{"compound": "inverse spinel dizinc stannate", "space_group": "P4_122", "system": "Ni_Sn", "method": "DD-RSH-CAM", "remark": "less sure for a partly filled d or f shell; a charge may not be stable; the host's gap may be too wide; this method missed its lab check", "transition level above valence band (0/-1) [eV]": 2.03, "transition level below conduction band (0/-1) [eV]": 2.75}
{"compound": "Mg solute at the Σ5(210)[001] STGB in bcc W", "system": "one solute atom per 0.90 nm²", "method": "GGA-PBEsol", "remark": "only its sign in r2SCAN was checked against measurements", "Rice-Wang change in the work of separation per solute atom (negative if embrittling) (solute left where the cleavage finds it) [eV]": -0.79}
{"compound": "monoclinic hafnium(IV) oxide", "space_group": "P2_1/c", "system": "Ti_Hf-Mg_Hf, net spin 1 μB at charge -1 and 0 μB at charge -2", "method": "HISS", "remark": "one charge is never the lowest (negative U); this method missed its lab check", "transition level above valence band (-1/-2) [eV]": 1.61, "transition level below conduction band (-1/-2) [eV]": 4.96}
{"compound": "amorphous oxide of In and Ga in the atomic ratio 1:5", "system": "O atom (bonded to 2 In and 2 Ga; 2.95 Å from the defect) at interstitial H (charge +1; as a hydroxyl; nearest metals Ga at 2.4 Å, Ga at 2.6 Å, Ga at 2.7 Å, In at 2.8 Å and In at 2.9 Å)", "method": "r²SCAN", "remark": "such values missed their lab check; a learned potential made the glass; the sign means little, as η is near 1", "quadrupole coupling C_Q of ¹⁷O [MHz]": -1.93, "field-gradient asymmetry η": 0.97}
{"compound": "amorphous phase of In-Ga-Zn-O with 2:1:2 cation stoichiometry", "system": "O atom (bonded to 2 In and 2 Zn; 3.71 Å from the defect) at an O vacancy holding one H (charge -1; as H on metal; the missing O was bonded to 1 Ga and 3 Zn; nearest metals Zn at 1.7 Å, Ga at 2.1 Å, Zn at 2.5 Å, Zn at 2.8 Å and In at 2.8 Å)", "method": "r²SCAN", "remark": "such values missed their lab check; a learned potential made the glass; it may ionize in a larger cell; metals trap two of the electrons, and in HSE06 such forms are almost never as stable as charge +1", "quadrupole coupling C_Q of ¹⁷O [MHz]": 1.27, "field-gradient asymmetry η": 0.39}
{"compound": "gaseous GeCl3I", "system": "name: trichloroiodogermane", "method": "G0W0@ωB97X-D3(BJ)//ωB97X-D3(BJ)", "remark": "not checked against measurements", "binding energy of occupied level 9 (counted from the highest, with levels of like energy grouped) [eV]": 22.3, "binding energy of occupied level 10 (counted from the highest, with levels of like energy grouped) [eV]": 25.5, "binding energy of occupied level 11 (counted from the highest, with levels of like energy grouped) [eV]": 26.6}
{"compound": "vacant Ge site near the interface between a SiO2 layer and the underlying Si0.75Ge0.25(110) held at the in-plane lattice constant of Si", "system": "6.5 Å into the Si0.75Ge0.25 from interface 2, at a site bonded to 1 Ge + 3 Si, Fermi level at the VBM of Si0.75Ge0.25, against Ge", "method": "HSE06", "remark": "one site in one model; includes a wider rearrangement of the stack; not checked against measurements", "formation energy (charge 0) [eV]": 3.29, "formation energy (charge -1) [eV]": 3.80, "formation energy (charge -2) [eV]": 4.58}
{"compound": "h-boron nitride", "system": "C_N-B_N, at the measured lattice, charge -1, atom: C with 3 B at 1.49 to 1.51 Å, part of the defect", "method": "r²SCAN ΔSCF", "remark": "such values missed their lab check", "core-level C 1s binding-energy shift (relative to C on N's site at charge -1) [eV]": 0.78, "initial-state part of the C 1s shift (relative to C on N's site at charge -1) [eV]": 1.38, "final-state (screening) part of the C 1s shift (relative to C on N's site at charge -1) [eV]": -0.60}
{"compound": "α-Al2O3(0001) (hydroxylated, bridging OH: 15.3 nm⁻²)", "system": "band of the antisymmetric Hf-O stretch of OH bonded to Hf (the lower in wavenumber of 2 such; one mode per cell) at the reacting site before the step O-H* + O-Hf(OH)3* → (O)2Hf(OH)2* + H2O (earlier: HfCl4 binds at O-H and loses Cl as HCl, then H2O replaces the grafted group's Cl with OH, releasing HCl (three times)), 1.4 nm² cell", "method": "GGA-PBEsol", "remark": "such values missed their lab check in r2SCAN+rVV10; less sure, as it couples to atoms that were held", "harmonic wavenumber [cm-1]": 527}
{"compound": "α-cristobalite SiO2(101) with a single-silanol density of 4.9 nm⁻²", "system": "band of the Si-O stretch of OH bonded to Si (mixed with the bend of OH bonded to Si; motion of the slab's own bonds; 2 modes per cell) at the reacting site after the step O-Mo(NMe2)3* → O-MoH(NMe2)2* + MeN=CH2 (earlier: Mo(NMe2)4 binds at O-H and loses NMe2 as HNMe2), 1.6 nm² cell", "method": "rev-vdW-DF2", "remark": "not checked against measurements; the product may have lower forms", "infrared intensity (per cell, field normal to the surface) [km/mol]": 78}
{"compound": "CuAu-ordered AlGaAs2", "system": "Re_Al, an ordered alloy", "method": "r²SCAN", "distance from the Re atom to its nearest neighbour, As (charge +2) [Å]": 2.40, "displacement of the Re atom from the lattice site (charge +2) [Å]": 0.03, "distance from the Re atom to its nearest neighbour, As (charge +1) [Å]": 2.41, "displacement of the Re atom from the lattice site (charge +1) [Å]": 0.03, "distance from the Re atom to its nearest neighbour, As (charge 0) [Å]": 2.40, "displacement of the Re atom from the lattice site (charge 0) [Å]": 0.02}
{"compound": "the reaction Al(CH3)3* → Al(CH3)2* + CH3* on Al/Ni-terminated NiAl(110) precovered with 2.4 dmap per nm²", "system": "1.64 nm² cell, dmap: 1-dimethylamino-2-propoxide", "method": "harmonic transition-state theory on RPBE//rev-vdW-DF2", "remark": "the layer has a lower arrangement that the search missed; the saddle has no imaginary mode on a rigid slab; the reactant is unbound in this method, so this means little", "log10 of the forward rate constant in s⁻¹ (200 °C)": -1.1, "log10 of the forward rate constant in s⁻¹ (300 °C)": 0.8, "log10 of the forward rate constant in s⁻¹ (400 °C)": 2.1}
{"compound": "reaction Ru(cymene)(chd)* + O* → Ru(chd)* + cyclo[C(CH(CH3)2)CHCHC(CH3)(O)CHCH]* on Ru(10-11)", "system": "chd: 1,3-cyclohexadiene, cymene: p-cymene", "method": "RPBE//rev-vdW-DF2", "remark": "this method puts whole depositions too far uphill; an adsorbate's ring lies on the surface, and has nearly left its metal", "reaction energy (each species adsorbed separately) [eV]": -1.67}
{"compound": "hexagonal tantalum disilicide (TaSi2)", "space_group": "P6_222", "system": "H_i, most stable site, H next to 2 Si and 2 Ta", "method": "r²SCAN", "Bader charge of H [e]": -0.62, "Bader volume of H [Å³]": 4.2}
{"compound": "InGaZnO4 (amorphous, surface OH: 6.9 nm⁻²)", "system": "band of the O-H stretch of weakly hydrogen-bonded OH bonded to two Zn (one mode per cell) at the reacting site before the step O-H* + O-SiH3* → (O)2SiH2* + H2 (earlier: SiH3(NiPr2) binds at O-H and loses NiPr2 as HNiPr2), 1.2 nm² cell", "method": "rev-vdW-DF2", "remark": "not checked against measurements; one small patch, and a learned potential made the glass", "infrared intensity (per cell, field normal to the surface) [km/mol]": 17}
{"compound": "La2O3(0001) (hexagonal, hydroxylated, 10.0 OH/nm²)", "system": "surface O atom (bonded to 2 La, and to Ta of the adsorbate; 0.1 Å below the adsorbate-free surface's top heavy atom) beside the adsorbed product of the step O-H* + Ta(NtBu)(NEt2)3 → O-Ta(NtBu)(NEt2)2* + HNEt2, coverage 0.83 per nm²", "method": "r²SCAN on r²SCAN+rVV10 geometries", "remark": "one of several forms of this termination; the surface is metastable, as it has a lower form; the product may have lower forms", "Bader charge of O (ground state) [e]": -1.28}
{"compound": "EtOH adsorbed on bare diamond(100), with symmetric dimers (2×1)", "system": "coverage 0.99 per nm², intact", "method": "RPBE-D3//r²SCAN+rVV10", "remark": "the same calculation in r2SCAN+rVV10 missed its lab check; at best metastable, as a reacted form is lower in r2SCAN+rVV10", "adsorption energy (negative if bound) [eV]": -0.30}
{"compound": "MFM capacitor at V = 0 (film: Pca21 HfO2 (001), both electrodes: Mo (110))", "system": "8 cation planes thick, bcc Mo strained to fit the film, abrupt single-domain model, polarization counted from cubic fluorite, with 1/2 N added for each outermost cation at its top interface, polarized toward the top interface", "method": "r²SCAN+rVV10", "remark": "not checked against measurements", "out-of-plane polarization in the film's middle as a share of the bulk's [%]": 99}
{"compound": "cubic cobalt monosilicide (CoSi)", "space_group": "P2_13", "system": "O atoms randomly occupying interstitial sites, 12.0 per 100 lattice sites, begun with parallel moments", "method": "LDA on PBEsol geometries", "remark": "a cell changed shape, which a film might not allow; not fully relaxed", "mean size of an atom's magnetic moment [μB]": 0.01, "largest size of an atom's magnetic moment [μB]": 0.39}
{"compound": "dissociation of adsorbed Mo(NH3)P(PF3)2 into adsorbed Mo(NH3)(PF3)2 and P on Mo/N-terminated β-Mo2N(001)", "method": "harmonic transition-state theory on RPBE//rev-vdW-DF2", "remark": "only an estimate, as no saddle converged", "log10 of the forward rate constant in s⁻¹ (200 °C)": 6.5, "log10 of the forward rate constant in s⁻¹ (300 °C)": 7.5, "log10 of the forward rate constant in s⁻¹ (400 °C)": 8.2, "log10 of the backward rate constant in s⁻¹ (300 °C, per site at unit coverages)": 11.6}
{"compound": "BCl adsorbed on Rh(100)", "method": "rev-vdW-DF2", "shortest bond from adsorbate B to surface Rh [Å]": 2.18, "B-Cl bond length within the adsorbate [Å]": 1.78}
{"compound": "gallium mononitride (GaN)", "system": "F_N-Be_Ga, net spin 1 μB at charge 0 and 0 μB at charge -1", "method": "r²SCAN + one-dimensional multiphonon theory with HSE06 coupling", "remark": "one charge is never the lowest (negative U); such values missed their lab check badly, and real capture can be far faster", "direct multiphonon capture cross-section at 300 K (electron capture at charge 0) [cm²]": 6.3e-16}
{"compound": "gaseous AgCl(PH3)", "system": "name: chloro(phosphine)silver", "method": "binary-encounter-Bethe (BEB) theory on G0W0 levels//ωB97X-D3(BJ)", "remark": "not checked against measurements", "total electron-impact ionization cross section at 70 eV [Å²]": 14.4, "total electron-impact ionization cross section at 100 eV [Å²]": 13.9, "total electron-impact ionization cross section at 200 eV [Å²]": 11.0, "total electron-impact ionization cross section at 500 eV [Å²]": 6.51, "total electron-impact ionization cross section at 1000 eV [Å²]": 3.96}
{"compound": "regular As-As bond near the Al2O3/As-terminated GaAs(001) interface", "system": "1.5 Å into the GaAs from interface 2, the lower As-terminated (001) face of GaAs against Al2O3, total charge 0, reaction: As-As + H2O → As-OH + H-As", "method": "r²SCAN+rVV10", "remark": "one path at one site in one model; may include a change elsewhere in the stack; not checked against measurements", "energy of the initial state relative to the neutral site alone and H2O in the gas [eV]": -1.50, "energy of the final state relative to the neutral site alone and H2O in the gas [eV]": -0.36}
{"compound": "4H-carborundum", "space_group": "P6_3mc", "system": "N_i-P_Si, 4H polytype, charge +1, C1 symmetry, local vibrational mode: the 2nd highest of 4, mainly a stretch of C-P", "method": "r²SCAN", "harmonic wavenumber [cm-1]": 1028, "harmonic wavenumber (¹³C in place of ¹²C at a C 1.36 Å from the defect's N) [cm-1]": 997}
{"compound": "(NH2 + H)/Si(100)-(2×1) (one pair per dimer, all NH2 on one side of the row)", "system": "C atom (bonded to 3 H and C; one of 3 alike) of intact adsorbed AlEt3, coverage 0.85 per nm²", "method": "r²SCAN on r²SCAN+rVV10 geometries", "Bader charge of C (ground state) [e]": 0.03, "Bader charge of C (with the core hole, counting its charge) [e]": -1.11, "adsorbate's gain of Bader electrons with the core hole (which overstates the charge transfer)": 0.08, "range of the initial-state C 1s shifts over the like atoms (highest less lowest) [eV]": 0.11}
{"compound": "thermal ALD TiSi2 (substrate: C49-TiSi2(021) with a < c < b, termination: Si, pulse order: Ti(C6H6)2, SiH3Cl)", "system": "doses: 10 Pa for 2 s then 100 Pa for 10 s, with 5 s purges", "method": "a mean-field microkinetic model on optB88-vdW//rev-vdW-DF2 (worse than guessing on published processes)", "remark": "this model missed its lab check; growth from the precursor alone may be false; the model has no sink for the precursor's carbon, so any that stays limits growth; some by-products' volatility is assumed; saturation is unsure, as dense layers rebuild the surface; no growth of TiSi2, with solid SiC favoured; that may be false, as this functional puts deposition too far uphill; not yet steady", "net Si growth per cycle (400 °C) [atoms/nm²]": 0.029, "net Ti growth per cycle (400 °C) [atoms/nm²]": 0.014}
{"compound": "2H-WSe2", "space_group": "P63/mmc", "system": "Cl on Se's site next to P on Se's site, 2H polytype, at the measured lattice, charge 0, C3v symmetry, local vibrational mode: the 2nd highest of 2, 2-fold degenerate", "method": "HSE06", "harmonic wavenumber [cm-1]": 348}
{"compound": "anatase TiO2/HfO2 (100) superlattice", "system": "2 and 2 cation planes in turn, stress-free, space group Pmna, the ideal anatase cell's axes, single domain at 0 K and fixed strain", "method": "r²SCAN+rVV10 with PBEsol's Born charges and ε∞", "remark": "this method missed its lab check; functionals give different space groups", "mean static permittivity": 47.6, "static permittivity normal to the layers": 24.1, "static permittivity along a": 24.1, "static permittivity along b": 98.0, "static permittivity along c": 20.7}
{"compound": "the reaction SiCl4* → SiCl3* + Cl* on Si-terminated PtSi(011) (axes b < a < c) precovered with 3.8 CH3 per nm²", "system": "1.58 nm² cell", "method": "r²SCAN+rVV10//rev-vdW-DF2", "remark": "the same calculation in rev-vdW-DF2 missed its lab check on clean surfaces' barriers; the saddle is mainly another motion than the bond's breaking", "activation barrier from the adsorbed reactant [eV]": 0.46, "energy of the transition state relative to the gas-phase reactant [eV]": -0.02}
{"compound": "one N guest atom on free-standing monolayer 1H-WS2 with a top-and-bottom pair of V_S (closest possible)", "method": "transition-state theory on r²SCAN+rVV10", "remark": "not checked against measurements; bonds of the sheet break open; only between two bound sites, not for getting free; leaving the opening costs more; rough, by a factor of ten or more; no tunnelling", "log10 of the rate of crossing the barrier through the sheet in s⁻¹ (from where it lands, 25 °C)": 7.3, "log10 of the prefactor for crossing the barrier through the sheet in s⁻¹ (from where it lands, 25 °C)": 13.2, "log10 of the rate of crossing the barrier through the sheet in s⁻¹ (from where it lands, 400 °C)": 10.5, "log10 of the prefactor for crossing the barrier through the sheet in s⁻¹ (from where it lands, 400 °C)": 13.1}
{"compound": "gas-phase ion-pair formation e⁻ + BMe2(OtBu) → BMe2⁺ + OtBu⁻ + e⁻", "method": "CCSD(T)//ωB97X-D3(BJ)", "remark": "not checked against measurements", "thermochemical threshold energy at 0 K [eV]": 10.04}